Simulation summary

RPBE on rescaled r²SCAN geometries run on Al [Fm-3m], Mn-F pair (Mn on Al's site and F off-centre on a vacant Al site), 108-site supercell, 3.41 Å apart, on lattice sites 3.99 Å apart, sharing 2 host neighbours, F beside 3 Al (remark: the same calculation in r2SCAN missed its lab check on indium's pairs in Cu and Ag; takes r2SCAN's k-mesh correction, which is too large for this functional; may include binding to the vacancy beside F; may not be converged with the k-mesh) finished: binding energy Eb (positive values indicate an attractive interaction) = 0.096 eV
HSE06+rVV10 on r²SCAN+rVV10 geometries run on single Ta atom on freestanding 1T-TiS₂ monolayer with one S vacancy in the top S layer (remark: the same calculation in r2SCAN+rVV10 missed its lab check; the atom pulls one of the sheet's from its place) finished: E_bind at the most favourable binding site, free-atom reference, positive when bound = 6.77 eV, transition-state energy relative to the isolated atom, for passage through the sheet = -5.14 eV, ΔE_min (ref. adatom on pristine sheet) = -0.64 eV, energy at the through-sheet saddle point with respect to an adatom on the defect-free sheet = 0.99 eV
HSE06+rVV10 on r²SCAN+rVV10 geometries run on single Ag atom on free-standing graphene with a six-atom vacancy (one ring removed) whose 6 edge atoms are substituted by N (remark: the same calculation in r2SCAN+rVV10 missed its lab check) finished: E_bind at the most favourable binding site, free-atom reference, positive when bound = 3.04 eV, ΔE_min (ref. adatom on pristine sheet) = -2.86 eV
HSE06+rVV10 on r²SCAN+rVV10 geometries run on one Ta atom on freestanding single-layer h-BN with an isolated N monovacancy (remark: the same calculation in r2SCAN+rVV10 missed its lab check; a lower state that displaces an atom of the sheet isn't counted) finished: E_bind at the most favourable binding site, free-atom reference, positive when bound = 4.97 eV, ΔE_min (ref. adatom on pristine sheet) = -4.29 eV
PBEsol on rescaled r²SCAN geometries run on Cu [Fm-3m], Ru-S pair (Ru on Cu's site and S on Cu's site), 108-site supercell, 3.80 Å apart, on lattice sites 3.57 Å apart, sharing 4 host neighbours (remark: the same calculation in r2SCAN missed its lab check on indium's pairs in Cu and Ag) finished: binding energy Eb (positive values indicate an attractive interaction) = -0.073 eV
RPBE on r²SCAN+rVV10 geometries run on single In atom on a pristine 2D GaS sheet, one monolayer thick and freestanding (remark: the same calculation in r2SCAN+rVV10 missed its lab check) finished: E_bind at the most favourable binding site, free-atom reference, positive when bound = 0.41 eV, transition-state energy relative to the isolated atom, for passage through the sheet = 3.19 eV
RPBE-D3(0) on r²SCAN+rVV10 geometries run on isolated Cl atom on suspended monolayer h-BN with one B monovacancy (remark: barely checked against measurements) finished: BE at the most stable site (vs. gas-phase atom, positive if bound) = 2.43 eV, energy relative to ½ Cl2 (at its deepest site) = -1.13 eV, energy relative to an adatom on the pristine sheet (at its deepest site) = -1.81 eV
RPBE on r²SCAN+rVV10 geometries run on one V atom on free-standing graphene with a divacancy whose 4 rim atoms are replaced by N and O in turn (remark: the same calculation in r2SCAN+rVV10 missed its lab check) finished: E_bind at the most favourable binding site, free-atom reference, positive when bound = 3.76 eV, transition-state energy relative to the isolated atom, for passage through the sheet = -3.54 eV, ΔE_min (ref. adatom on pristine sheet) = -3.10 eV, energy at the through-sheet saddle point with respect to an adatom on the defect-free sheet = -2.88 eV
HSE06+rVV10 on r²SCAN+rVV10 geometries run on single Na atom on freestanding 1T-SnS₂ monolayer with one S vacancy in the top S layer (remark: the same calculation in r2SCAN+rVV10 missed its lab check) finished: E_bind at the most favourable binding site, free-atom reference, positive when bound = 2.64 eV, transition-state energy relative to the isolated atom, for passage through the sheet = -0.49 eV, ΔE_min (ref. adatom on pristine sheet) = -0.44 eV, energy at the through-sheet saddle point with respect to an adatom on the defect-free sheet = 1.71 eV
r²SCAN+rVV10 run on Ir single atom on defective free-standing 1H-MoSe₂ monolayer with a four-atom vacancy (1 Mo + 3 neighbouring Se) cut from the upper side (remark: this method missed its lab check) finished: E_bind at the most favourable binding site, free-atom reference, positive when bound = 7.72 eV, ΔE at the most stable site vs. bulk Ir = -0.14 eV, ΔE_min (ref. adatom on pristine sheet) = -4.82 eV
HSE06-D3(BJ) on r²SCAN+rVV10 geometries run on isolated P atom on suspended monolayer h-BN with one N monovacancy, the relaxed defect's two sides differ, and one is called the upper (remark: barely checked against measurements) finished: BE at the most stable site (vs. gas-phase atom, positive if bound) = 7.57 eV, energy relative to an adatom on the pristine sheet (at its deepest site) = -7.40 eV
rev-vdW-DF2 on r²SCAN+rVV10 geometries run on single Cr atom on freestanding h-BN monolayer with a 21.8° tilt grain boundary of pentagon-heptagon (5-7) pairs containing B-B bonds (remark: the same calculation in r2SCAN+rVV10 missed its lab check) finished: E_bind at the most favourable binding site, free-atom reference, positive when bound = 0.68 eV, transition-state energy relative to the isolated atom, for passage through the sheet = 1.60 eV, ΔE_min (ref. adatom on pristine sheet) = -0.43 eV, energy at the through-sheet saddle point with respect to an adatom on the defect-free sheet = 1.84 eV
RPBE on r²SCAN+rVV10 geometries run on isolated Fe atom on substrate-free 1H-WSe₂ single layer with a same-side Se vacancy pair on nearest-neighbour sites of the upper face (remark: the same calculation in r2SCAN+rVV10 missed its lab check) finished: E_bind at the most favourable binding site, free-atom reference, positive when bound = 3.36 eV, transition-state energy relative to the isolated atom, for passage through the sheet = -0.68 eV, ΔE_min (ref. adatom on pristine sheet) = -2.53 eV, energy at the through-sheet saddle point with respect to an adatom on the defect-free sheet = 0.15 eV
rev-vdW-DF2 on r²SCAN+rVV10 geometries run on one Fe atom adsorbed on free-standing monolayer h-BN with a six-atom (one-ring) hole whose 6 rim atoms are each capped by one H (remark: the same calculation in r2SCAN+rVV10 missed its lab check) finished: E_bind at the most favourable binding site, free-atom reference, positive when bound = 0.56 eV, ΔE_min (ref. adatom on pristine sheet) = -0.27 eV
RPBE on rescaled r²SCAN geometries run on tetragonal CuAl₂ (copper dialuminide) [I4/mcm, #140], Ti_Al-O_i pair, theta phase, supercell of 96 atoms when defect-free (remark: not checked against measurements; the interaction reaches far, so further shells and periodic images may matter) finished: binding energy (most stable structure identified, positive for attraction and negative for repulsion) = 0.092 eV
HSE06+rVV10 on r²SCAN+rVV10 geometries run on Pd on free-standing graphene with a quadruple vacancy formed by removing one C and its three nearest neighbours (remark: the same calculation in r2SCAN+rVV10 missed its lab check) finished: E_bind at the most favourable binding site, free-atom reference, positive when bound = 3.48 eV, ΔE_min (ref. adatom on pristine sheet) = -2.29 eV